Computed values

monocation [VO(C$_{2}$HO$_{4}$)(C$_{2}$H$_{2}$O$_{4}$)(OH)(H$_{2}$O)$_{2}$]⁺ in water solution, distorted octahedral, singlet, ligand bound by 2 carboxyl O, protonated at carboxyl O ×3; ligand, in any protonation state: oxalate / ωB97M-V/SMD//B3LYP-D4 with no outer waters / V charge in Knizia's intrinsic atomic orbital scheme 1.50 e / C$_{2}$HO$_{4}$ ligand charge (IAO) -0.52 e / C$_{2}$H$_{2}$O$_{4}$ ligand charge (IAO) 0.16 e / sum of IAO atomic charges over the OH ligand -0.20 e / net charge on the oxo O atom from IAO population analysis -0.31 e / average net charge per water ligand from IAO population analysis 0.19 e